DFT results

rev-vdW-DF2 gives ordered Sn0.5Ge0.5Se0.25Te0.75 (space group Pm) (-0.5% biaxial strain in the (001) plane) a volume of 28.8 Å³ per atom.
DFT (PBEsol) gives β-Si3N4 (at 5 GPa) a theoretical min. direct gap of 4.447 eV. As measured, Si3N4 (γ, spinel, Fd-3m) at ambient pressure has a band gap of 5.05 eV (direct).